Within r2SCAN, Ir2MnTa [P4/mmm, #123] is found to have a root-mean-square Fermi velocity of 4.77 10⁵ m/s, a plasma frequency along a of 5.07 eV, a plasma frequency along b of 5.07 eV and a plasma frequency along c of 5.34 eV. AlFeHf [P-62m, #189] was studied in r2SCAN, where its root-mean-square Fermi velocity equals 2.21 10⁵ m/s, its plasma frequency along a equals 2.54 eV, its plasma frequency along b equals 2.54 eV and its plasma frequency along c equals 2.79 eV. L21 Co2MnTi was studied in r2SCAN, where its root-mean-square Fermi velocity equals 4.32 10⁵ m/s, its plasma frequency along a equals 3.72 eV, its plasma frequency along b equals 3.72 eV and its plasma frequency along c equals 3.72 eV. Al3CuHf2 [P6_3/mmc, #194] was studied in r2SCAN, where its root-mean-square Fermi velocity equals 3.71 10⁵ m/s, its plasma frequency along a equals 2.91 eV, its plasma frequency along b equals 2.91 eV and its plasma frequency along c equals 4.21 eV. Ni5Ta [Cmmm, #65] was studied in r2SCAN, where its root-mean-square Fermi velocity equals 2.78 10⁵ m/s, its plasma frequency along a equals 3.66 eV, its plasma frequency along b equals 2.90 eV and its plasma frequency along c equals 3.88 eV. Co2ScSi2 [I4/mmm, #139] was studied in r2SCAN, where its root-mean-square Fermi velocity equals 4.60 10⁵ m/s. Within r2SCAN, Ni12ScTi3 [P-6m2, #187] is found to have a root-mean-square Fermi velocity of 1.87 10⁵ m/s, a plasma frequency along a of 2.34 eV, a plasma frequency along b of 2.34 eV and a plasma frequency along c of 1.90 eV. Within r2SCAN, Ir2OsW [Cmcm, #63] is found to have a root-mean-square Fermi velocity of 5.17 10⁵ m/s, a plasma frequency along a of 4.39 eV, a plasma frequency along b of 4.30 eV and a plasma frequency along c of 4.69 eV. YCo2Si2 [I4/mmm] was studied in r2SCAN, where its root-mean-square Fermi velocity equals 4.65 10⁵ m/s, its plasma frequency along a equals 3.47 eV, its plasma frequency along b equals 3.47 eV and its plasma frequency along c equals 5.06 eV. Within r2SCAN, Ni7Si [P4332] is found to have a root-mean-square Fermi velocity of 2.23 10⁵ m/s, a plasma frequency along a of 3.76 eV, a plasma frequency along b of 3.76 eV and a plasma frequency along c of 3.76 eV. Within r2SCAN, ZrMnAl [Cmcm] is found to have a root-mean-square Fermi velocity of 2.46 10⁵ m/s, a plasma frequency along a of 2.67 eV, a plasma frequency along b of 2.73 eV and a plasma frequency along c of 2.52 eV. Within r2SCAN, NiTa [Pmma, #51] is found to have a root-mean-square Fermi velocity of 4.59 10⁵ m/s, a plasma frequency along a of 4.31 eV, a plasma frequency along b of 7.11 eV and a plasma frequency along c of 4.23 eV. Within r2SCAN, Al3Ca [Pm-3m, #221] is found to have a root-mean-square Fermi velocity of 10.08 10⁵ m/s, a plasma frequency along a of 6.18 eV, a plasma frequency along b of 6.18 eV and a plasma frequency along c of 6.18 eV. ordered Hf0.75Zr0.25Ni [Imm2, #44] was studied in r2SCAN, where its root-mean-square Fermi velocity equals 3.96 10⁵ m/s, its plasma frequency along a equals 3.04 eV, its plasma frequency along b equals 4.22 eV and its plasma frequency along c equals 3.47 eV. Within r2SCAN, WCoSi [Pnma] is found to have a root-mean-square Fermi velocity of 2.12 10⁵ m/s, a plasma frequency along a of 1.94 eV, a plasma frequency along b of 2.19 eV and a plasma frequency along c of 2.10 eV. Ir2MoRe [Cmcm, #63] was studied in r2SCAN, where its root-mean-square Fermi velocity equals 6.25 10⁵ m/s, its plasma frequency along a equals 5.10 eV, its plasma frequency along b equals 5.12 eV and its plasma frequency along c equals 6.69 eV. Within r2SCAN, CoFeHf [Imma, #74] is found to have a root-mean-square Fermi velocity of 3.45 10⁵ m/s, a plasma frequency along a of 3.51 eV, a plasma frequency along b of 3.74 eV and a plasma frequency along c of 3.79 eV. LuNi [Cmcm] was studied in r2SCAN, where its root-mean-square Fermi velocity equals 5.00 10⁵ m/s, its plasma frequency along a equals 4.70 eV, its plasma frequency along b equals 3.60 eV and its plasma frequency along c equals 5.58 eV. Within r2SCAN, AcAl2 [Fd-3m, #227] is found to have a root-mean-square Fermi velocity of 5.40 10⁵ m/s, a plasma frequency along a of 4.10 eV, a plasma frequency along b of 4.10 eV and a plasma frequency along c of 4.10 eV. Within r2SCAN, Ir2TiAl [I4/mmm] is found to have a root-mean-square Fermi velocity of 3.60 10⁵ m/s, a plasma frequency along a of 4.46 eV, a plasma frequency along b of 4.46 eV and a plasma frequency along c of 1.69 eV. Within r2SCAN, Ta2ReCoAl2 [C2/m] is found to have a root-mean-square Fermi velocity of 3.41 10⁵ m/s, a plasma frequency along a of 3.61 eV, a plasma frequency along b of 3.60 eV and a plasma frequency along c of 3.76 eV. Within r2SCAN, Al2FeOs2Sc [P-3m1, #164] is found to have a root-mean-square Fermi velocity of 4.86 10⁵ m/s, a plasma frequency along a of 3.75 eV, a plasma frequency along b of 3.75 eV and a plasma frequency along c of 2.68 eV. Within r2SCAN, cubic Laves phase lanthanum dialuminide is found to have a root-mean-square Fermi velocity of 4.54 10⁵ m/s, a plasma frequency along a of 3.83 eV, a plasma frequency along b of 3.83 eV and a plasma frequency along c of 3.83 eV. Within r2SCAN, B2 LuRh is found to have a root-mean-square Fermi velocity of 7.30 10⁵ m/s, a plasma frequency along a of 4.98 eV, a plasma frequency along b of 4.98 eV and a plasma frequency along c of 4.98 eV. Mo4Si7 [P-4c2, #116] was studied in r2SCAN, where its root-mean-square Fermi velocity equals 2.44 10⁵ m/s, its plasma frequency along a equals 2.45 eV, its plasma frequency along b equals 2.45 eV and its plasma frequency along c equals 1.46 eV. Within r2SCAN, ReIr2 [Pnma] is found to have a root-mean-square Fermi velocity of 3.95 10⁵ m/s, a plasma frequency along a of 5.41 eV, a plasma frequency along b of 5.39 eV and a plasma frequency along c of 3.97 eV. Within r2SCAN, trinickel silicide [P6_3/mmc, #194] is found to have a root-mean-square Fermi velocity of 3.99 10⁵ m/s, a plasma frequency along a of 3.45 eV, a plasma frequency along b of 3.45 eV and a plasma frequency along c of 5.73 eV. CaCu5-type LaNi5 [P6/mmm] was studied in r2SCAN, where its root-mean-square Fermi velocity equals 3.45 10⁵ m/s, its plasma frequency along a equals 3.68 eV, its plasma frequency along b equals 3.68 eV and its plasma frequency along c equals 4.43 eV. Fe3Ir5 [Cmmm, #65] was studied in r2SCAN, where its root-mean-square Fermi velocity equals 2.51 10⁵ m/s, its plasma frequency along a equals 3.08 eV, its plasma frequency along b equals 3.35 eV and its plasma frequency along c equals 3.17 eV. Within r2SCAN, LuRu2Si2 [I4/mmm, #139] is found to have a root-mean-square Fermi velocity of 5.74 10⁵ m/s, a plasma frequency along a of 4.35 eV, a plasma frequency along b of 4.35 eV and a plasma frequency along c of 5.39 eV. Within r2SCAN, AlOs [Pm-3m, #221] is found to have a root-mean-square Fermi velocity of 7.81 10⁵ m/s, a plasma frequency along a of 8.60 eV, a plasma frequency along b of 8.60 eV and a plasma frequency along c of 8.60 eV. CaCu5-type Co5Th was studied in r2SCAN, where its root-mean-square Fermi velocity equals 2.70 10⁵ m/s, its plasma frequency along a equals 3.02 eV, its plasma frequency along b equals 3.02 eV and its plasma frequency along c equals 3.81 eV.